Calculated properties

DFT (LDA) run on PbSi2CGe2 (space group Imm2), on the lattice of SnSi2CGe2 finished: DOS near EF (about ±0.2 eV) = 0.030 states/eV per atom
DFT-r2SCAN run on B2 LuAu (space group Pm-3m) finished: DOS near EF (about ±0.2 eV) = 0.463 states/eV per atom, Fermi-surface average of vF = 7.726 10⁵ m/s